Relaxed structures from a DFT study of HBr adsorbed on bare TiC(100)

They can include metastable forms and reference structures, such as a clean host or a free molecule. Learned potentials proposed many of the starting structures, and made any amorphous part.

A slab (1 Br, 52 C, 1 H and 52 Ti atoms), relaxed in vdW-DF2 with the first 52 atoms held:
106
Lattice="11.2415 0 0 0 11.2415 0 0 0 24.492" pbc="T T F"
C 0 0 5.103
Ti 2.161 0.433 5.103
C 4.324 0.864 5.103
Ti 6.485 1.297 5.103
C 8.647 1.73 5.103
Ti 10.809 2.161 5.103
C 1.73 2.594 5.103
Ti 3.891 3.027 5.103
C 6.053 3.459 5.103
Ti 8.215 3.891 5.103
C 10.376 4.324 5.103
Ti 1.297 4.755 5.103
C 3.459 5.188 5.103
Ti 5.621 5.621 5.103
C 7.782 6.053 5.103
Ti 9.945 6.485 5.103
C 0.864 6.918 5.103
Ti 3.027 7.351 5.103
C 5.188 7.782 5.103
Ti 7.351 8.215 5.103
C 9.512 8.647 5.103
Ti 0.433 9.079 5.103
C 2.594 9.512 5.103
Ti 4.755 9.945 5.103
C 6.918 10.376 5.103
Ti 9.079 10.809 5.103
Ti 0 0 7.307
C 2.161 0.433 7.307
Ti 4.324 0.864 7.307
C 6.485 1.297 7.307
Ti 8.647 1.73 7.307
C 10.809 2.161 7.307
Ti 1.73 2.594 7.307
C 3.891 3.027 7.307
Ti 6.053 3.459 7.307
C 8.215 3.891 7.307
Ti 10.376 4.324 7.307
C 1.297 4.755 7.307
Ti 3.459 5.188 7.307
C 5.621 5.621 7.307
Ti 7.782 6.053 7.307
C 9.945 6.485 7.307
Ti 0.864 6.918 7.307
C 3.027 7.351 7.307
Ti 5.188 7.782 7.307
C 7.351 8.215 7.307
Ti 9.512 8.647 7.307
C 0.433 9.079 7.307
Ti 2.594 9.512 7.307
C 4.755 9.945 7.307
Ti 6.918 10.376 7.307
C 9.079 10.809 7.307
Ti 7.348 8.224 9.374
C 11.239 0.002 9.506
Ti 2.16 0.43 9.477
C 4.325 0.861 9.533
Ti 6.488 1.308 9.471
C 8.652 1.739 9.508
Ti 10.813 2.162 9.462
C 1.727 2.591 9.499
Ti 3.888 3.029 9.46
C 6.054 3.462 9.506
Ti 8.224 3.886 9.458
C 10.38 4.322 9.498
Ti 1.296 4.749 9.46
C 3.454 5.177 9.503
Ti 5.632 5.623 9.494
C 7.78 6.071 9.548
Ti 9.932 6.493 9.503
C 0.868 6.914 9.506
Ti 3.011 7.342 9.471
Ti 0.425 9.08 9.456
C 2.588 9.509 9.528
Ti 4.792 9.938 9.506
Ti 9.068 10.8 9.508
C 5.199 7.789 9.581
C 9.495 8.648 9.553
C 6.915 10.364 9.551
Ti 11.236 0.042 11.611
Ti 4.28 0.966 11.625
Ti 8.697 1.783 11.607
Ti 1.712 2.594 11.602
Ti 6.043 3.458 11.6
Ti 10.415 4.322 11.598
Ti 3.429 5.133 11.604
Ti 0.868 6.871 11.606
Ti 2.479 9.511 11.602
C 2.161 0.431 11.725
C 6.518 1.356 11.724
C 10.821 2.164 11.723
C 3.891 3.014 11.721
C 8.225 3.912 11.732
C 1.298 4.743 11.722
C 5.6 5.617 11.739
Ti 7.831 5.892 11.671
C 9.974 6.469 11.715
C 3.027 7.318 11.729
Ti 5.024 7.631 11.688
Ti 9.669 8.669 11.681
C 0.409 9.066 11.748
Ti 6.978 10.62 11.746
C 9.096 10.83 11.762
C 4.651 9.888 11.947
C 5.34 10.224 13.051
Br 7.513 7.995 13.396
H 5.03 10.179 14.095

A slab (1 Br, 52 C, 1 H and 52 Ti atoms), relaxed in RPBE with the first 52 atoms held:
106
Lattice="11.1137 0 0 0 11.1137 0 0 0 24.2136" pbc="T T F"
C 0 0 5.045
Ti 2.137 0.428 5.045
C 4.275 0.855 5.045
Ti 6.412 1.282 5.045
C 8.548 1.71 5.045
Ti 10.686 2.137 5.045
C 1.71 2.565 5.045
Ti 3.847 2.992 5.045
C 5.984 3.419 5.045
Ti 8.122 3.847 5.045
C 10.258 4.275 5.045
Ti 1.282 4.702 5.045
C 3.419 5.129 5.045
Ti 5.557 5.557 5.045
C 7.694 5.984 5.045
Ti 9.832 6.412 5.045
C 0.855 6.839 5.045
Ti 2.992 7.267 5.045
C 5.129 7.694 5.045
Ti 7.267 8.122 5.045
C 9.404 8.548 5.045
Ti 0.428 8.976 5.045
C 2.565 9.404 5.045
Ti 4.702 9.832 5.045
C 6.839 10.258 5.045
Ti 8.976 10.686 5.045
Ti 0 0 7.224
C 2.137 0.428 7.224
Ti 4.275 0.855 7.224
C 6.412 1.282 7.224
Ti 8.548 1.71 7.224
C 10.686 2.137 7.224
Ti 1.71 2.565 7.224
C 3.847 2.992 7.224
Ti 5.984 3.419 7.224
C 8.122 3.847 7.224
Ti 10.258 4.275 7.224
C 1.282 4.702 7.224
Ti 3.419 5.129 7.224
C 5.557 5.557 7.224
Ti 7.694 5.984 7.224
C 9.832 6.412 7.224
Ti 0.855 6.839 7.224
C 2.992 7.267 7.224
Ti 5.129 7.694 7.224
C 7.267 8.122 7.224
Ti 9.404 8.548 7.224
C 0.428 8.976 7.224
Ti 2.565 9.404 7.224
C 4.702 9.832 7.224
Ti 6.839 10.258 7.224
C 8.976 10.686 7.224
Ti 7.265 8.129 9.279
C 11.112 0.002 9.395
Ti 2.135 0.427 9.372
C 4.277 0.853 9.419
Ti 6.415 1.292 9.369
C 8.553 1.716 9.397
Ti 10.69 2.138 9.362
C 1.709 2.562 9.39
Ti 3.845 2.994 9.362
C 5.985 3.423 9.395
Ti 8.129 3.843 9.36
C 10.262 4.273 9.389
Ti 1.281 4.697 9.361
C 3.416 5.12 9.393
Ti 5.565 5.557 9.387
C 7.692 5.999 9.433
Ti 9.822 6.417 9.393
C 0.856 6.835 9.395
Ti 2.978 7.258 9.368
C 9.389 8.549 9.435
Ti 0.42 8.976 9.355
C 2.559 9.401 9.412
Ti 4.732 9.826 9.409
C 6.839 10.249 9.435
Ti 8.968 10.679 9.399
C 5.137 7.698 9.46
Ti 11.112 0.033 11.482
Ti 4.243 0.941 11.494
Ti 8.592 1.754 11.48
Ti 1.699 2.564 11.476
Ti 5.977 3.419 11.474
Ti 10.29 4.271 11.472
Ti 3.395 5.085 11.478
Ti 7.736 5.843 11.536
Ti 0.857 6.802 11.478
Ti 4.985 7.564 11.549
Ti 9.541 8.567 11.542
Ti 2.46 9.401 11.47
C 2.136 0.429 11.606
C 6.442 1.338 11.607
C 10.697 2.141 11.605
C 3.847 2.984 11.603
C 8.13 3.867 11.61
C 1.283 4.692 11.605
C 5.538 5.557 11.621
C 9.857 6.398 11.601
C 2.995 7.242 11.609
C 0.404 8.964 11.623
Ti 6.89 10.468 11.606
C 8.996 10.707 11.637
C 4.605 9.784 11.77
C 5.276 10.133 12.903
Br 7.421 7.934 13.246
H 4.928 10.109 13.945

A slab (52 C and 52 Ti atoms), relaxed in r2SCAN+rVV10 with the first 52 atoms held:
104
Lattice="11.0156 0 0 0 11.0156 0 0 0 24" pbc="T T F"
C 0 0 5
Ti 2.118 0.424 5
C 4.237 0.847 5
Ti 6.355 1.271 5
C 8.473 1.695 5
Ti 10.592 2.118 5
C 1.695 2.542 5
Ti 3.813 2.966 5
C 5.931 3.389 5
Ti 8.05 3.813 5
C 10.168 4.237 5
Ti 1.271 4.66 5
C 3.389 5.084 5
Ti 5.508 5.508 5
C 7.626 5.931 5
Ti 9.745 6.355 5
C 0.847 6.779 5
Ti 2.966 7.203 5
C 5.084 7.626 5
Ti 7.203 8.05 5
C 9.321 8.473 5
Ti 0.424 8.897 5
C 2.542 9.321 5
Ti 4.66 9.745 5
C 6.779 10.168 5
Ti 8.897 10.592 5
Ti 0 0 7.16
C 2.118 0.424 7.16
Ti 4.237 0.847 7.16
C 6.355 1.271 7.16
Ti 8.473 1.695 7.16
C 10.592 2.118 7.16
Ti 1.695 2.542 7.16
C 3.813 2.966 7.16
Ti 5.931 3.389 7.16
C 8.05 3.813 7.16
Ti 10.168 4.237 7.16
C 1.271 4.66 7.16
Ti 3.389 5.084 7.16
C 5.508 5.508 7.16
Ti 7.626 5.931 7.16
C 9.745 6.355 7.16
Ti 0.847 6.779 7.16
C 2.966 7.203 7.16
Ti 5.084 7.626 7.16
C 7.203 8.05 7.16
Ti 9.321 8.473 7.16
C 0.424 8.897 7.16
Ti 2.542 9.321 7.16
C 4.66 9.745 7.16
Ti 6.779 10.168 7.16
C 8.897 10.592 7.16
Ti 7.202 8.051 9.224
C 0.001 0.005 9.317
Ti 2.121 0.426 9.293
C 4.237 0.848 9.337
Ti 6.355 1.285 9.286
C 8.479 1.699 9.317
Ti 10.598 2.119 9.283
C 1.694 2.54 9.312
Ti 3.81 2.97 9.28
C 5.931 3.391 9.316
Ti 8.055 3.806 9.276
C 10.171 4.239 9.315
Ti 1.262 4.656 9.284
C 3.387 5.078 9.318
Ti 5.513 5.51 9.303
C 7.623 5.936 9.339
Ti 9.733 6.36 9.306
C 0.845 6.773 9.317
Ti 2.95 7.192 9.284
C 9.318 8.476 9.341
Ti 0.429 8.899 9.275
C 2.541 9.321 9.338
Ti 4.677 9.735 9.304
Ti 8.9 10.589 9.302
C 5.093 7.635 9.358
C 6.777 10.156 9.362
Ti 0.015 0.039 11.392
Ti 4.21 0.934 11.398
Ti 8.516 1.74 11.383
Ti 1.685 2.542 11.386
Ti 5.921 3.385 11.388
Ti 10.195 4.225 11.386
Ti 3.352 5.032 11.384
Ti 7.657 5.778 11.41
Ti 0.85 6.742 11.388
Ti 9.476 8.506 11.409
Ti 2.455 9.314 11.389
C 2.124 0.422 11.512
C 6.373 1.303 11.499
C 10.597 2.126 11.495
C 3.807 2.958 11.494
C 8.056 3.83 11.489
C 1.259 4.656 11.496
C 5.518 5.498 11.546
C 9.704 6.387 11.542
C 2.936 7.173 11.5
Ti 4.915 7.466 11.465
C 0.416 8.897 11.483
Ti 6.877 10.383 11.468
C 4.642 9.737 11.644
C 8.918 10.59 11.553
C 5.495 9.206 12.5
